An In atom (bonded to 5 O at 2.08 to 2.30 Å) in amorphous In-Ga-Zn oxide (In:Ga:Zn = 3:1:1) (defect-free, quenched sample 5) was studied in r²SCAN (remark: such values missed their lab check, which had only other elements; a learned potential made the glass), where its ¹¹⁵In quadrupole coupling C_Q (eQV_zz/h) equals -154 MHz and its electric-field-gradient (EFG) asymmetry η equals 0.51.
An In atom (bonded to 6 O; 3.32 Å from the defect) at an O vacancy holding one H (charge -1; as H on metal; the missing O was bonded to 3 In; nearest metals In at 1.7 Å, In at 1.9 Å, In at 2.2 Å, In at 3.3 Å and In at 3.7 Å) in amorphous InZnO_x (In/Zn = 2/1) was studied in r²SCAN (remark: such values missed their lab check, which had only other elements; a learned potential made the glass; it may ionize in a larger cell; metals trap two of the electrons, and in HSE06 such forms are almost never as stable as charge +1), where its ¹¹⁵In quadrupole coupling C_Q (eQV_zz/h) equals 187 MHz and its electric-field-gradient (EFG) asymmetry η equals 0.76.
An In atom (neighbours O at 2.08, 2.16, 2.21, 2.25 and 2.33 Å; nearest metal Zn at 2.99 Å; 2.83 Å from the defect) at interstitial H (charge +1; as a hydroxyl; nearest metals Ga at 2.5 Å, Zn at 2.5 Å, Zn at 2.6 Å, In at 2.8 Å and Ga at 3.0 Å) in amorphous InGaZnO_x (In/Ga/Zn molar ratio 1/2/1) was studied in LAK on r²SCAN geometries (remark: such values missed their lab check, which had only other elements; a learned potential made the glass), where its ¹¹⁵In quadrupole coupling C_Q (eQV_zz/h) equals -229 MHz and its electric-field-gradient (EFG) asymmetry η equals 0.19.
Within HSE06 on r²SCAN geometries, an In atom (bonded to 5 O at 2.07 to 2.28 Å) (the higher in coupling of 2 such) in amorphous InZnO_x (In/Zn = 1/2) (quenched, defect-free, sample ID 6) (remark: such values missed their lab check, which had only other elements; a learned potential made the glass; the sign means little, as η is near 1) is found to have a ¹¹⁵In quadrupole coupling C_Q (eQV_zz/h) of 297 MHz.
An In atom (bonded to 5 O at 2.05 to 2.19 Å) in amorphous InGaO_x (In/Ga = 1/2) (quenched, defect-free, sample ID 3) was studied in r²SCAN (remark: such values missed their lab check, which had only other elements; a learned potential made the glass), where its ¹¹⁵In quadrupole coupling C_Q (eQV_zz/h) equals 171 MHz and its electric-field-gradient (EFG) asymmetry η equals 0.31.
Within HSE06 on r²SCAN geometries, an In atom (bonded to 6 O; 3.85 Å from the defect) (the lower in coupling of 2 such) at an O vacancy (charge +2; the missing O was bonded to 2 In and 1 Zn; nearest metals Zn at 1.7 Å, In at 2.5 Å, In at 2.6 Å, In at 3.4 Å and In at 3.5 Å) in amorphous In-Ga-Zn oxide (In:Ga:Zn = 10:1:1) (remark: such values missed their lab check, which had only other elements; a learned potential made the glass; the sign means little, as η is near 1) is found to have a ¹¹⁵In quadrupole coupling C_Q (eQV_zz/h) of 136 MHz.
An In atom (bonded to 6 O; 3.53 Å from the defect) at an O vacancy with one H 2.1 Å away (charge -1; as H on metal; the missing O was bonded to 2 Ga and 1 Zn; the metals nearest to the vacant site are Ga at 1.4 Å, Ga at 1.4 Å, Zn at 2.1 Å, In at 3.1 Å and Zn at 3.1 Å) in amorphous In-Ga-Zn oxide (In:Ga:Zn = 1:1:2) was studied in HSE06 on r²SCAN geometries (remark: such values missed their lab check, which had only other elements; a learned potential made the glass; metals trap two of the electrons, and in HSE06 such forms are almost never as stable as charge +1), where its ¹¹⁵In quadrupole coupling C_Q (eQV_zz/h) equals 196 MHz.
Within r²SCAN, an In atom (bonded to 6 O; 3.15 Å from the defect) at interstitial H (charge -1; as H on metal; nearest metals In at 1.8 Å, In at 1.9 Å, Zn at 3.0 Å, In at 3.2 Å and Ga at 3.2 Å) in amorphous In-Ga-Zn oxide (In:Ga:Zn = 3:2:1) (remark: such values missed their lab check, which had only other elements; a learned potential made the glass; usually not the lowest form at this charge; includes a lasting rearrangement of the glass) is found to have a ¹¹⁵In quadrupole coupling C_Q (eQV_zz/h) of 147 MHz and an electric-field-gradient (EFG) asymmetry η of 0.73.